First-principles data

Crystal & Symmetry & Method & ΔH$_{f}$ [eV per atom] & experimental value \\
\hline
C11H14AuCl4NOS & P-1 & r2SCAN+rVV10 & -0.2 & - \\
SrZnAl$_{3}$ & I$\bar{4}$m2 & r2SCAN & -0.3 & - \\
Ba5SrAu3 & P2/m & r2SCAN & -0.6 & - \\
Ra3Pb(SO4)4 & Pm & r2SCAN & -2.2 & - \\
AgAl$_{7}$ & R$\bar{3}$m & r2SCAN & 0.0 & - \\
Cd$_{2}$FeNpO$_{6}$ & P$\bar{1}$ & r2SCAN+U & -2.0 & - \\
CsRb$_{2}$InCl$_{6}$ & P2$_{1}$/c & r2SCAN+rVV10 & -2.0 & - \\
ScZrNi4Al2 & P-6m2 & r2SCAN & -0.6 & - \\
CaZrFe2Si2C & Cm & r2SCAN & -0.4 & - \\
AgBiSe$_{2}$ & P$\bar{3}$m1 & r2SCAN+rVV10 & -0.3 & - \\
SrCa2Si6 & C2/m & r2SCAN & -0.4 & - \\
SrTe$_{3}$ & Pnma & r2SCAN+rVV10 & -0.9 & - \\
CaY2S3 & P-3m1 & r2SCAN & -2.3 & - \\
Zn$_{2}$MnO$_{4}$ & P4$_{3}$22 & r2SCAN+U & -1.8 & - \\
MnRh$_{3}$H$_{4}$ & Pm$\bar{3}$m & r2SCAN & -0.1 & - \\
ordered In$_{0.5}$Ga$_{0.5}$F$_{3}$ & P$\bar{3}$1c & r2SCAN & -2.9 & - \\
MgS & R3m & r2SCAN & -1.7 & MgS (Fm-3m): formation enthalpy -84.39 kcal/mol (298 K) \\
ZnInGa$_{6}$ & Pmm2 & r2SCAN & 0.1 & - \\
Fe$_{2}$VSe$_{3}$ & P2$_{1}$/m & r2SCAN+rVV10 & -0.6 & - \\
LaCrSeO$_{6}$ & P$\bar{3}$1c & r2SCAN+U & -2.2 & - \\
TlPbIrO$_{4}$ & Imma & r2SCAN & -0.9 & - \\
Fe$_{2}$Zn$_{3}$ & I4/mmm & r2SCAN & 0.0 & - \\
KV$_{2}$Br$_{6}$ & C2/m & r2SCAN+U+rVV10 & -1.3 & - \\
Ba2PuO5 & C2/c & r2SCAN & -3.0 & - \\